amorphous 4:1:1 indium-gallium-zinc oxide, In atom (neighbours O at 2.05, 2.15, 2.33, 2.40 and 2.52 Å; H at 1.77 Å; nearest metal Zn at 3.18 Å; 1.77 Å from the defect) at an O vacancy holding one H (charge -1; as H on metal; the missing O was bonded to 2 In, 1 Ga and 1 Zn; nearest metals Zn at 2.0 Å, In at 2.2 Å, In at 2.3 Å, Ga at 2.5 Å and Ga at 3.3 Å)
functional: r2SCAN ΔSCF
remark: not checked against measurements; a learned potential made the glass; it may ionize in a larger cell; metals trap two of the electrons, and in HSE06 such forms are almost never as stable as charge +1; without the cell's charged background, about 0.2 eV higher per unit of positive charge
In 3d core-level shift (CLS) from the mean In binding energy in the pristine film: -0.23 eV

N absorbed interstitially just beneath the NiSi(010) surface with Ni/Si termination, axes b < a < c, the most weakly bound atom of an adsorbed layer of 5.2 N atoms/nm² (3 per cell), with the others left on the surface, most stable site 2.15 to 4.3 Å deep
functional: r2SCAN+rVV10 on rescaled rev-vdW-DF2 geometries
remark: the same calculation in rev-vdW-DF2 missed its lab check on pure metals
energy relative to the adsorbed state N*: 2.77 eV